Computed values

Crystal; System; Method; Remark; Result
an O vacancy with added NH near the interface of amorphous HfO2 on amorphous In2O3; 2.4 Å into the amorphous In2O3 from interface 1; HISS; "one site in one model; a lower structure may be missing; the passivant doesn't stay bonded at the defect; includes a wider rearrangement of the stack; not checked against measurements"; "binding energy with respect to a gas-phase NH radical (positive when bound) for EF at the valence band edge of amorphous In2O3 5.57 eV; binding energy EB w.r.t. an isolated NH radical (EF = (EC + EV)/2 in a-In2O3, positive means bound) 2.61 eV"
Si3N4; recoiling N atom, β-Si3N4 structure, off the threefold axes, bonded to 3 Si, 182-atom cell at 0 K, kicked along [-0.5 1 -0.5 -0.02], 62° from pointing at a bonded neighbour, on a line that passes 0.0 Å from the N atom 4.8 Å ahead, one trajectory after a recoil of 29.7 eV; HSE06 on r2SCAN geometries; not checked against measurements; maximum potential energy along the trajectory relative to the perfect crystal 25.01 eV
elementary step Al(N(CH3)2)2Cl* → Al(N(CH3)2)2* + Cl* over the Al-terminated (110) surface of γ-TiAl; -; harmonic transition-state theory on rev-vdW-DF2; this method missed its lab check on barriers; "log10 of the rate constant of the forward reaction in s⁻¹ at 200 °C 8.8; log10 of the rate constant of the forward reaction in s⁻¹ at 300 °C 9.5; log10 of the rate constant of the forward reaction in s⁻¹ at 400 °C 10.1; log10 of the reverse reaction rate per site in s⁻¹ at unit coverages and 300 °C 11.4; log10 of the probability of reaction per surface impingement from the gas at 300 °C 0.0"
Hf-doped InGaZnO4 (R3m, 11.1% of Ga sites substituted, 1.4×10²¹ cm⁻³); Ga and Zn on separate crystal planes, periodically arranged neutral dopants, cell fixed to the undoped r2SCAN one, spin-orbit interaction omitted; TASK on r2SCAN geometries; the same calculation in HSE06 missed its lab check; "EF relative to the VB edge 3.959 eV; doping-induced increase in optical bandgap 1.304 eV; electron optical mass 0.479 m_e; bare plasma energy 1.98 eV"
substrate-free film of 4 cation layers cut parallel to (001) from crystalline GeO2 of the α-PbO2 structure type (Pbcn); bare slab, Miller indices for a 4.3 × 5.3 × 4.8 Å cell; LDA on r2SCAN+rVV10 geometries; "not checked against measurements; it may have no barrier to the lower form; only metastable"; "surface energy σ (mean of both faces) 1.88 J/m2; total energy referenced to the bulk rutile structure (space group P42/mnm) 763.7 meV per cation; magnitude of the vacuum potential step across the slab 0.00 eV"
the reaction RuCp2(g) + CH3CH2OH(g) → Ru(s) + 2 CpH(g) + CH3CHO(g); -; r2SCAN+rVV10//rev-vdW-DF2; this method missed its lab check, putting depositions too far uphill; "ΔE_rxn (electronic) 1.19 eV; free energy of reaction, ΔGr, at 200 °C and a partial pressure of 1 bar for each gas 0.10 eV; free energy of reaction, ΔGr, at 300 °C and a partial pressure of 1 bar for each gas -0.10 eV; free energy of reaction, ΔGr, at 400 °C and a partial pressure of 1 bar for each gas -0.29 eV"
surface reaction CH3CCHC(CH2)O(ads) → CH3CCHCCH2(ads) + O(ads) on ScSi(010) with mixed Sc/Si termination (c < a < b); -; optB88-vdW//rev-vdW-DF2; the same calculation in rev-vdW-DF2 missed its lab check; activation energy (Ea) relative to the adsorbed reactant state 0.94 eV
superlattice built from repeated rutile TiO2/HfO2 (100) bilayers; 3 cation planes alternating with 3, P2 cell under zero external stress; r2SCAN+rVV10; not checked against measurements; "relative contribution of O orbitals to the VB edge 0.99; Ti contribution to the conduction band minimum 0.93; O contribution to the conduction band minimum 0.05"
amorphous In-Ga-Zn-O (In:Ga:Zn = 1:4:1); "In atom (with a share of the trapped electrons; neighbours O at 2.11, 2.23, 2.27 and 2.46 Å; nearest metal Ga at 2.66 Å; 4.24 Å from the defect) at interstitial H (charge -1; as a hydroxyl; nearest metals Ga at 2.4 Å, Ga at 2.5 Å, Ga at 2.9 Å, In at 3.1 Å and Ga at 3.3 Å)"; r2SCAN; "not checked against measurements; a learned potential made the glass; metals trap two of the electrons, and in HSE06 such forms are almost never as stable as charge +1; without the cell's charged background, about 0.2 eV higher per unit of positive charge; with the core hole its sign may differ"; "initial-state In 1s core-level shift (CLS) from the mean In binding energy in the defect-free film -0.22 eV; change in the atom's initial-state In 1s binding energy on introducing the defect -0.17 eV"
Si0.5Ge0.5(100)(2×1) at 1 ML H coverage (one H on each dimer atom); "reaction BuSH → SBu* + H* (by S-H scission, opening one of the surface's Si-Ge bonds; BuSH = butanethiol), 1.22 nm² surface unit cell, gas-phase pressure of 10 Pa"; transition-state theory on r2SCAN+rVV10; "this method missed its lab check on sticking probabilities; a higher saddle may lie on the way; one random arrangement of the alloy; the saddle covers only part of the step"; "Arrhenius activation energy of the surface reaction starting from the adsorbed state at 250 °C 1.15 eV; base-10 logarithm of the Arrhenius A factor for reaction from the adsorbed precursor state in s⁻¹ at 250 °C 11.5; decadic logarithm of the rate coefficient in s⁻¹ for reaction out of the adsorbed state at 250 °C 0.4; log10 of the backward rate constant (s⁻¹) at 250 °C -1.9; log10 of the forward rate per site in s⁻¹ at 250 °C, ignoring the reverse reaction -9.1"
bare monoclinic WO3(001); ordered monolayer of the thiol C11H24S (R-SH → RS* + H*, R = undecyl, H* on a surface anion), 3.69 molecules per nm², 2 per cell; BEEF-vdW on rev-vdW-DF2 geometries; "not checked against measurements; protons moved, so the layer isn't quite the equation's product"; SAM formation energy per molecule vs the unfunctionalized surface and gas-phase precursor (negative if exothermic) -1.26 eV
amorphous In-Ga-Zn oxide (In:Ga:Zn = 2:2:1); O atom (bonded to 2 In, 1 Ga and 1 Zn at 1.91 to 2.37 Å), defect-free, quenched sample 2; r2SCAN; "such values missed their lab check; a learned potential made the glass"; "C_Q(¹⁷O) 2.71 MHz; quadrupolar asymmetry parameter ηQ 0.66"